First-principles data

crystal & symmetry & case & method & remark & substitution energy [eV] \\
\hline
Sr$_4$As$_2$O & I4/mmm & Ge-on-As substitution, 1 in 10 & PBEsol & - & 2.15 \\
AuAg$_9$In$_2$ & P4/mmm & Al-on-In substitution, 1 in 4 & r2SCAN & doubtful & 0.12 \\
Cu2O & Pn-3m & Ni substituting for Cu, 1 in 16 & PBEsol & - & 0.51 \\
lanthanum zinc titanate (La$_2$ZnTiO$_6$) & R$\bar{3}$ & Ba-on-La substitution, 1 in 6 & PET-OMat-S (machine-learned potential) & - & 3.27 \\
Ti$_2$CN & P4/mmm & W-on-Ti substitution (next to 4 C and 2 N), 1 in 16 & optB88-vdW & doubtful: it includes the strain energy of another functional's geometry & 2.17 \\
SiGe & P2$_1$/m & Bi-on-Ge substitution (next to 3 Ge and 1 Si), under -1.2% of biaxial strain in the (001) plane ({110} on the underlying cubic axes), 1 in 16 & PBE & - & 1.51 \\
InAl$_2$As$_3$ & P3m1 & Zn-on-Al substitution (site 2 of 2), 1 in 8 & PBEsol & - & 1.00 \\
TaSiC$_2$ & P6$_3$mc & In-on-Ta substitution, 1 in 8 & PBEsol & doubtful: it includes the strain energy of another functional's geometry & 1.61 \\
CdZnAs$_4$ & F222 & P-on-As substitution, 1 in 16 & r2SCAN & - & 0.00 \\
MnHg$_2$S$_3$ & I$\bar{4}$m2 & Se-on-S substitution (next to 2 Hg and 2 Mn), 1 in 12 & MACE-MPA-0 (machine-learned potential) & - & 0.10 \\
HfSn$_3$O$_8$ & P2/m & In-on-Sn substitution (site 2 of 2), 1 in 6 & r2SCAN & doubtful: it includes the strain energy of another functional's geometry & 2.59 \\
CoCdSb2S2 & Pm & Se substituting for S (next to 2 Cd, 1 Co and 1 Sb), 1 in 8 & rev-vdW-DF2 & doubtful: it includes the strain energy of another functional's geometry & 0.41 \\